Computed values

We ran DFT (PBEsol) on AlGaAg2O4 (#51) and found that its Voigt–Reuss–Hill shear modulus is 56.23 GPa, its Young's modulus E in the Hill approximation is 151.3 GPa, its Voigt-Reuss-Hill Poisson ratio ν_VRH is 0.345, its polycrystalline P-wave velocity is 5.905 km/s and its polycrystalline transverse sound velocity is 2.869 km/s.